Simulation summary

[hybrid DFT (HSE06)] Cd9O2S7 [P-4m2, no. 115], carriers: electrons: effective mass m* of electrons along the axis of smallest mass from the HSE06 hybrid functional = 0.26 mₑ, assured HSE06 electron DOS effective mass = 0.36 mₑ, electron complexity factor (HSE06) = 0.9, assured electron Fermi-surface complexity factor Nv*K* at the HSE06 level = 0.9, min[E_CB2(k) − E_CB1(k)] for k near the CBM (HSE06) = 0.89 eV, min[E_CB2(k) − E_CB1(k)] for k near the CBM (HSE06, up to 5 eV) = 0.89 eV
[hybrid DFT (HSE06)] In3GaN4 [Pmn21], carriers: electrons: effective mass m* of electrons along the axis of smallest mass from the HSE06 hybrid functional = 0.11 mₑ, HSE06 conduction-band effective mass in the heavy-mass direction = 0.11 mₑ, assured HSE06 electron DOS effective mass = 0.10 mₑ, electron complexity factor (HSE06) = 0.9, assured electron Fermi-surface complexity factor Nv*K* at the HSE06 level = 0.9, min[E_CB2(k) − E_CB1(k)] for k near the CBM (HSE06, up to 5 eV) = 3.01 eV